Calculated properties

* ordered Cd0.5Zn0.5Cl2, atomically thin sheet: optB88-vdW VBM depth below vacuum 8.16 eV
* tungsten disulfide, atomically thin sheet, -0.75% in-plane biaxial strain: HSE06 VBM depth below vacuum 6.06 eV